{"compound": "Mg2ZnN2", "space_group": "C2/m, #12", "method": "r²SCAN", "remark": "without LO-TO splitting", "top optical phonon [cm⁻¹]": 686}
{"compound": "Bi2Ge3S6", "space_group": "R3m, #160", "method": "r2SCAN+rVV10", "remark": "without LO-TO splitting", "top optical phonon [cm⁻¹]": 305}
{"compound": "RbMgScCl6", "space_group": "P-31c", "method": "r2SCAN+rVV10", "remark": "without LO-TO splitting", "top optical phonon [cm⁻¹]": 390}
{"compound": "Na2Cu3Ge4O12", "space_group": "P-1, #2", "method": "r²SCAN", "remark": "without LO-TO splitting", "top optical phonon [cm⁻¹]": 884}
{"compound": "Cs2Co3S4", "space_group": "Ibam, #72", "method": "r²SCAN", "remark": "without LO-TO splitting", "top optical phonon [cm⁻¹]": 324}
{"compound": "HfZrO4", "space_group": "Cmmm, #65", "method": "r²SCAN", "remark": "without LO-TO splitting", "top optical phonon [cm⁻¹]": 789}
{"compound": "elpasolite Cs2NaLaCl6", "space_group": "Fm-3m", "method": "r2SCAN+rVV10", "remark": "has imaginary modes; without LO-TO splitting", "top optical phonon [cm⁻¹]": 287}
{"compound": "SrCuCr2O8", "space_group": "P-1, #2", "method": "r²SCAN", "remark": "without LO-TO splitting", "top optical phonon [cm⁻¹]": 952}
{"compound": "TlCu3S2", "space_group": "C2/m, #12", "method": "r²SCAN", "remark": "has imaginary modes; without LO-TO splitting", "top optical phonon [cm⁻¹]": 328}
{"compound": "cubic Na3SbSe4", "method": "r2SCAN+rVV10", "remark": "without LO-TO splitting", "top optical phonon [cm⁻¹]": 255}
{"compound": "CuScF5", "space_group": "C2/c, #15", "method": "r²SCAN", "remark": "without LO-TO splitting", "top optical phonon [cm⁻¹]": 599}
{"compound": "C6H12Cl2GeSe2", "space_group": "Cmc2_1, #36", "method": "r2SCAN+rVV10", "remark": "without LO-TO splitting", "top optical phonon [cm⁻¹]": 3107}
{"compound": "Mg6CrO8", "space_group": "Fm-3m, #225", "method": "r2SCAN+U", "remark": "has imaginary modes; without LO-TO splitting", "top optical phonon [cm⁻¹]": 643}
{"compound": "YRu3Si2", "space_group": "P6/mmm, #191", "method": "r²SCAN", "remark": "has imaginary modes; without LO-TO splitting", "top optical phonon [cm⁻¹]": 440}
{"compound": "C6H14Cl6N2Pt", "space_group": "R-3m, #166", "method": "r2SCAN+rVV10", "remark": "has imaginary modes; without LO-TO splitting", "top optical phonon [cm⁻¹]": 3288}
{"compound": "BiInS2", "space_group": "R-3m, #166", "method": "r2SCAN+rVV10", "remark": "without LO-TO splitting", "top optical phonon [cm⁻¹]": 212}